First-principles data

| formula | case | theory | remark | result |
|---|---|---|---|---|
| unsupported 3-cation-layer (010) slab cleaved from ferroelectric o-ZrO2 (Pca21) | polar axis ∥ c, adsorbate-free | r2SCAN+rVV10 | not checked against measurements; it may have no barrier to the lower form; only metastable | effective coordination number (ECN) in cation layer 1, counting from the face with higher E_vac 4.4; effective coordination number (ECN) in cation layer 2, counting from the face with higher E_vac 6.6; effective coordination number (ECN) in cation layer 3, counting from the face with higher E_vac 5.2 |
| unsupported 4-cation-layer (111) slab cleaved from ferroelectric o-Hf0.5Zr0.5O2 (Pca21) | polar axis along c, alternating Hf and Zr planes, clean surfaces | r2SCAN+rVV10 | not checked against measurements | layer-resolved ECoN, cation layer 1 from the positive (P+) polar surface 5.6; layer-resolved ECoN, cation layer 2 from the positive (P+) polar surface 6.6; layer-resolved ECoN, cation layer 3 from the positive (P+) polar surface 6.7; layer-resolved ECoN, cation layer 4 from the positive (P+) polar surface 5.7 |